{"formula": "monoclinic V2W3Mo2", "sg": "C2/m, monoclinic", "xc": "DFT-r2SCAN", "reflectance (450 nm) [%]": 57, "reflectance (550 nm) [%]": 56, "reflectance (633 nm) [%]": 58, "reflectance (650 nm) [%]": 59}
{"formula": "tetragonal ScHfN2", "sg": "P4/mmm, tetragonal", "xc": "DFT-r2SCAN", "wavelength (dip in reflectance) [nm]": 470, "reflectance (dip in reflectance) [%]": 1}
{"formula": "monoclinic Sc6Ge2Te3S", "sg": "C2/m, monoclinic", "xc": "DFT-r2SCAN", "unscreened plasma energy of free electrons [eV]": 3.23, "least unscreened plasma energy over polarisations [eV]": 2.29, "lowest plasmon [eV]": 16.87, "sunlight absorbed by an opaque piece [%]": 59, "daylight through a 10 nm film [%]": 39, "width of hyperbolic range [eV]": 0.10}
{"formula": "tetragonal Mg4Pt15Zn", "sg": "P4/mmm, tetragonal", "xc": "DFT-r2SCAN", "unscreened plasma energy of free electrons [eV]": 5.85, "least unscreened plasma energy over polarisations [eV]": 5.42, "lowest plasmon [eV]": 20.19, "plasmonic quality −ε1/ε2 at 633 nm": 0.32, "sunlight absorbed by an opaque piece [%]": 30, "daylight through a 10 nm film [%]": 16}